## O-doped AlAs (F-43m, 6.8×10²⁰ cm⁻³, 3.12% of As sites substituted), periodic array of neutral dopants, at the undoped r2SCAN lattice, site symmetry 3m, no spin-orbit coupling
DFT (r2SCAN) results
remark: not checked against measurements
total magnetic moment per dopant: 1 Bohr magnetons
local magnetic moment of O: 0.05 Bohr magnetons
magnetic moment on the neighbours of O: 0.17 Bohr magnetons